DFT results

With PBEsol + Landauer transport, we obtain for Mg at the Σ3 (111)[1-10] STGB in bcc Mo (substituting for Mo, 2.91 solute atoms per nm²) (remark: the same calculation in r2SCAN missed its lab check on pure metals' clean boundaries; the functionals differ widely on the added resistance; may not be converged) a specific resistance added to the clean boundary's of 0.097 fΩ m², a specific resistance of 0.869 fΩ m², a mean electron reflection probability of 52.1 % and a Landauer conductance per area of 0.5993 ×10¹⁵ S/m².

Calculations on the (21-31) twin boundary in hcp ruthenium containing tantalum impurities (substituting for Ru, 1.07 solute atoms per nm²) with r2SCAN + Landauer transport (remark: this method missed its lab check on pure metals' clean boundaries; may not be converged) yield a specific resistance added to the clean boundary's of 0.034 fΩ m², a specific resistance of 0.801 fΩ m², a mean electron reflection probability of 54.9 % and a Landauer conductance per area of 0.6850 ×10¹⁵ S/m².